Crystal, Space group, System, Functional, Remark, Result
Ru₃W, "Pm-3m, cubic", -, PET-OMat-S (machine-learned potential), -, incompressibility 291 GPa
AlGaInN₃, "P3m1, trigonal", -, PBEsol, -, harmonic mean of the directional hole effective masses 0.495 mₑ; G_VRH 81.09 GPa; Young's modulus (Voigt–Reuss–Hill average) 209.7 GPa; elastic tensor component C11 282.6 GPa; elastic tensor component C12 111.5 GPa
Ti₄C₃N, "R-3m, rhombohedral", (0001)-plane biaxial strain: -1.2%, CHGNet 0.3.0 (machine-learned potential), -, average volume per atom 10 Å3/atom
IrTiO₄, "Cmmm, orthorhombic", "ε_[001] = +1%, uniaxial", PBEsol, -, density of states within about 0.2 eV of the Fermi energy 0.374 states/eV per atom; strain energy per atom 1.324 meV atom⁻¹
Ag2InScF6, Fm-3m, -, vdW-DF-C09, -, m_e* 0.23 mₑ
P₂OSe₂, "P4/nmm, tetragonal", fixed As₂OSe₂ cell, PBE+D3(BJ), doubtful, density of states within about 0.2 eV of the Fermi energy 0.095 states/eV per atom
TiZr₂N₃, "P2/m, monoclinic", -, LDA, doubtful: it includes the strain energy of another functional's geometry, ΔH_f -2.1 eV per atom
ordered Cd₀.₅Zn₀.₅S, "P3m1, trigonal", -, r2SCAN, -, a-axis length 3.966 Å; lattice constant c 26.32 Å; calculated density 4.483 g cm⁻³; ⟨d_NN⟩ 2.402 Å; shortest Cd–neighbor distance in the first coordination shell 2.502 Å; longest Cd bond length in the first coordination shell 2.535 Å